Q: What does DFT (r2SCAN) give for Ru3Ni3Ta2 (space group #47)?
A: The total magnetic moment per atom is 0.05 μB/atom.

Q: What does r2SCAN+rVV10 give for C8H6O4S2W (space group #2)?
A: The density-of-states mass of conduction electrons is 4.9 mₑ, the conduction band effective density of states Nc at 300 K is 2.7e+20 per cm³, the energy separation between the two lowest conduction bands is 0.04 eV, the hole effective mass is 5.1 mₑ, the hole density-of-states effective mass is 4.6 mₑ and the valence-band effective DOS at 300 K is 2.5e+20 per cm³.